Simulation summary

1. LaMnAsO₆ (No. 149), cell parameters taken from LaMnSbO₆: MS0 maximum atom-resolved spin moment 2.744 Bohr magnetons